Computed values

PBE run on ordered Cd0.4Zn0.6O (R3m), +1.5% biaxial strain in the (10-10) plane finished: energy relative to the unstrained cell = 2.892 meV/atom, mean in-plane stress, positive in tension = 2.255 GPa
WC run on Hf2TiC3 (P2/m), -3.6% biaxial strain in the (001) plane (remark: doubtful: it includes the strain energy of another functional's geometry) finished: energy relative to the unstrained cell = 57.16 meV/atom
MACE-MPA-0 (machine-learned potential) run on ordered Sn0.5Si0.5C (P-4m2), +2.4% biaxial strain in the (001) plane finished: energy relative to the unstrained cell = 10.14 meV/atom, mean in-plane stress, positive in tension = 5.013 GPa
PBE run on Na3Cl2I (P-3m1), +0.8% biaxial strain in the (0001) plane finished: energy relative to the unstrained cell = 0.179 meV/atom, mean in-plane stress, positive in tension = 0.294 GPa
PBEsol run on gamma-Li3VO4, +3% uniaxial strain along [001], other dimensions held finished: energy relative to the unstrained cell = 1.923 meV/atom, uniaxial stress, positive in tension = 2.423 GPa
MACE-MPA-0 (machine-learned potential) run on CoNiSi2 (P21), +2% uniaxial strain along [001], other dimensions held finished: energy relative to the unstrained cell = 4.184 meV/atom, uniaxial stress, positive in tension = 5.875 GPa
LDA run on Bi3Sb3SeS2Te6, two-dimensional (2D) nanosheet, +0.8% biaxial strain in its plane finished: energy relative to the unstrained cell = 0.921 meV/atom, mean in-plane stress, positive in tension = 0.633 N/m
GFN1-xTB (tight binding) run on In5NAs4 (R3m), +2.25% shear strain between [0001] and [1-100] (remark: doubtful: the cells may differ in a second way, such as a distortion that only some of them made, so their differences needn't come from the stated change) finished: energy relative to the unstrained cell = -1.079 meV/atom, shear stress = 0.184 GPa
GFN1-xTB (tight binding) run on GeSi5N8 (Pm), -1.2% uniaxial strain along [001] finished: energy relative to the unstrained cell = 1.129 meV/atom, uniaxial stress, positive in tension = -2.590 GPa
PET-OMAD-S (machine-learned potential) run on Hf2Ti5N7 (Immm), -2.4% biaxial strain in the (001) plane finished: energy relative to the unstrained cell = 18.78 meV/atom, mean in-plane stress, positive in tension = -13.22 GPa
PBE run on Ba2TiSnO6 (P4/mmm), +3% uniaxial strain along [001], other dimensions held finished: energy relative to the unstrained cell = 8.760 meV/atom, uniaxial stress, positive in tension = 6.607 GPa
SevenNet-0 (machine-learned potential) run on RuNiGe4 (R-3m), +3% biaxial strain in the (11-20) plane, other dimensions held finished: energy relative to the unstrained cell = 21.13 meV/atom, mean in-plane stress, positive in tension = 6.239 GPa
PET-OMat-S (machine-learned potential) run on ordered Hf0.5Ti0.5Si (P21/m), +1.2% biaxial strain in the (001) plane finished: energy relative to the unstrained cell = 3.848 meV/atom, mean in-plane stress, positive in tension = 3.132 GPa
PET-OMAD-S+D3(BJ) (machine-learned potential) run on TiO2 (Fd-3m), +3% biaxial strain in the (001) plane finished: energy relative to the unstrained cell = 7.678 meV/atom, mean in-plane stress, positive in tension = 1.741 GPa
SevenNet-l3i5 (machine-learned potential) run on MnCo4Ni3 (P-4m2), +2% uniaxial strain along [001], other dimensions held finished: energy relative to the unstrained cell = 3.356 meV/atom, uniaxial stress, positive in tension = 4.845 GPa
PET-OMat-S (machine-learned potential) run on Nb3Al5 (Pmmm), +1.5% biaxial strain in the (001) plane, other dimensions held finished: energy relative to the unstrained cell = 6.624 meV/atom, mean in-plane stress, positive in tension = 4.125 GPa
SevenNet-0 (machine-learned potential) run on delafossite CuRhO2, +0.75% shear strain between [0001] and [1-100] finished: energy relative to the unstrained cell = 0.041 meV/atom, shear stress = 0.141 GPa
PBEsol run on Sc6InN7 (R-3m), -1% biaxial strain in the (0001) plane finished: energy relative to the unstrained cell = 3.671 meV/atom, mean in-plane stress, positive in tension = -4.988 GPa
PBE run on ordered In0.75Ga0.25P0.75As0.25 (R3m), -1% biaxial strain in the (0001) plane finished: energy relative to the unstrained cell = 2.079 meV/atom, mean in-plane stress, positive in tension = -1.298 GPa
PET-OMat-S (machine-learned potential) run on In3AlP2As2 (Pmm2), -3% biaxial strain in the (001) plane finished: energy relative to the unstrained cell = 13.21 meV/atom, mean in-plane stress, positive in tension = -2.747 GPa
MACE-MPA-0 (machine-learned potential) run on InGa2P3 (I-4m2), +2.25% shear strain between [100] and [001] finished: energy relative to the unstrained cell = 1.675 meV/atom, shear stress = 1.047 GPa
r2SCAN run on Ag3CuIn8 (C222), -2.4% uniaxial strain along [100] (remark: doubtful) finished: energy relative to the unstrained cell = 1.794 meV/atom
SevenNet-0 (machine-learned potential) run on BaCuGaP2 (I-4m2), +0.5% uniaxial strain along [100] finished: energy relative to the unstrained cell = 0.112 meV/atom, uniaxial stress, positive in tension = 0.344 GPa
PET-OMat-S (machine-learned potential) run on Fe3CoPt3Ni5 (Pmmm), +2.25% shear strain between [001] and [100] finished: energy relative to the unstrained cell = 2.851 meV/atom, shear stress = 3.372 GPa